Computed values

Calculations on a sheet of In2 S1 Se1 (-1.2% in-plane biaxial strain) with PET-OMat-S (machine-learned potential) yield a minimum optical phonon frequency ω_min at the Γ point (imaginary modes negative) of 28.11 cm⁻¹. With r²SCAN, we obtain for orthorhombic hafnium niobium titanium oxide HfNbTi2O8 [Pmmm, No. 47] an average volume per atom of 11.3 Å^3/atom. Calculations on cubic LaAlO3 [Pm-3m] (+3% biaxial strain in the (110) plane, other dimensions held) with PET-OMat-S (machine-learned potential) yield an energy difference ΔE with respect to the unstrained lattice of 27.14 meV per atom and a direction-averaged in-plane stress σ_ip (positive for tension) of 12.21 GPa. Calculations on tetragonal magnesium cadmium zinc selenide MgCd2ZnSe4 [I-4, No. 82] with PBE yield an average volume per atom of 27.4 Å^3/atom. Calculations on YFeNi4Se8 [F-43m] (at 1.5 GPa) with PBEsol yield a near-Fermi-level density of states (DOS, window half-width ≈ 0.4 eV) of 0.702 states/eV per atom, a spin polarization near the Fermi level of -20.86 % and a maximum local spin moment of 2.808 μB. Calculations on WAs2 [I4/mmm] with PBEsol (remark: without LO-TO splitting) yield a top zone-centre optical mode of 199 cm⁻¹. With PBEsol, we obtain for trigonal CaMg2Bi2 intermetallic [P-3m1, No. 164] (+1% uniaxial deformation along [1-100]) (remark: without LO-TO splitting) a top zone-centre optical mode of 232 cm⁻¹. With PBE, we obtain for La2YTi3O9 [P-3m1] (at 4 GPa) a near-Fermi-level density of states (DOS, window half-width ≈ 0.4 eV) of 0.410 states/eV per atom. Calculations on MgHg3Se2Te2 [P3m1] with PET-OMat-S (machine-learned potential) yield a Voigt–Reuss–Hill shear modulus of 12.87 GPa, a Young's modulus (Voigt–Reuss–Hill average) of 34.57 GPa, a c11 of 55.67 GPa, a c12 of 30.58 GPa, a c13 of 24.69 GPa and a c33 of 59.98 GPa. Calculations on tetragonal barium copper tin sulfide BaCuSnS4 [I4mm, No. 107] with PBEsol yield a near-Fermi-level density of states (DOS, window half-width ≈ 0.2 eV) of 0.659 states/eV per atom. Calculations on monoclinic Ge1 Pd3 Pt1 Si3 [Pm, No. 6] with PBE yield a ρ_calc of 8.966 g/cc, a mean nearest-neighbour distance of 2.459 angstrom, a length of lattice vector a of 5.688 angstrom, a b-axis length of 3.547 angstrom, a c of 6.163 angstrom and an interaxial angle β in the conventional cell of 90.16 deg. With LDA (VWN), we obtain for rhombohedral lutetium indium gallium oxide LuInGa2O6 [R3, No. 146] an effective mass of electrons of 0.25 m0.